DFT results

NEVPT2 gives BeCdSi2As4 in I-4 an energy of Co²⁺'s ⁴T1(F) band of 1.027 eV and an energy of Co²⁺'s ⁴T1(P) band of 2.44 eV.
NEVPT2 gives CdHgAsI in Pmma, orthorhombic an energy of Co²⁺'s ⁴T1(F) band of 0.569 eV and an energy of Co²⁺'s ⁴T1(P) band of 2.21 eV.
NEVPT2 predicts that Hg4ZnSe5 in R3m has an energy of Co²⁺'s ⁴T1(F) band of 0.637 eV and an energy of Co²⁺'s ⁴T1(P) band of 2.25 eV.
NEVPT2 predicts that Mg2SeS in P3m1, trigonal has an energy of Co²⁺'s ⁴T1(F) band of 0.76 eV and an energy of Co²⁺'s ⁴T1(P) band of 2.32 eV.
NEVPT2 predicts that BeCdSe2 in I-42d, tetragonal has an energy of Co²⁺'s ⁴T1(F) band of 0.715 eV and an energy of Co²⁺'s ⁴T1(P) band of 2.30 eV.
NEVPT2 predicts that orthorhombic ZnSnN2 in Pna21 has an energy of Co²⁺'s ⁴T1(F) band of 0.895 eV and an energy of Co²⁺'s ⁴T1(P) band of 2.40 eV.
NEVPT2 predicts that Mg2CdTeSe2 in Cmc21 has an energy of Co²⁺'s ⁴T1(F) band of 0.671 eV and an energy of Co²⁺'s ⁴T1(P) band of 2.26 eV.
NEVPT2 predicts that NaZnPO4 (sodium zinc phosphate) in P21/c, monoclinic has an energy of Co²⁺'s ⁴T1(F) band of 0.938 eV and an energy of Co²⁺'s ⁴T1(P) band of 2.54 eV.
NEVPT2 gives Mg3TeSe2 in Cmc21, orthorhombic an energy of Co²⁺'s ⁴T1(F) band of 0.693 eV and an energy of Co²⁺'s ⁴T1(P) band of 2.28 eV.
NEVPT2 predicts that ZnCd2Se2S in Cmc21, orthorhombic has an energy of Co²⁺'s ⁴T1(F) band of 0.747 eV and an energy of Co²⁺'s ⁴T1(P) band of 2.29 eV.
NEVPT2 predicts that HgCdPCl in Pmma has an energy of Co²⁺'s ⁴T1(F) band of 0.681 eV and an energy of Co²⁺'s ⁴T1(P) band of 2.27 eV.
NEVPT2 predicts that Mg4Te3S in Pmm2 has an energy of Co²⁺'s ⁴T1(F) band of 0.683 eV and an energy of Co²⁺'s ⁴T1(P) band of 2.26 eV.
NEVPT2 gives ZnMg2SeS2 in Cmc21, orthorhombic an energy of Co²⁺'s ⁴T1(F) band of 0.815 eV and an energy of Co²⁺'s ⁴T1(P) band of 2.34 eV.
NEVPT2 predicts that BeCd4Te5 in I-4, tetragonal has an energy of Co²⁺'s ⁴T1(F) band of 0.622 eV and an energy of Co²⁺'s ⁴T1(P) band of 2.22 eV.
NEVPT2 gives Mg2Cd2TeSe3 in C2 an energy of Co²⁺'s ⁴T1(F) band of 0.673 eV and an energy of Co²⁺'s ⁴T1(P) band of 2.27 eV.
NEVPT2 gives CdHgTeS in I212121, orthorhombic an energy of Co²⁺'s ⁴T1(F) band of 0.672 eV and an energy of Co²⁺'s ⁴T1(P) band of 2.25 eV.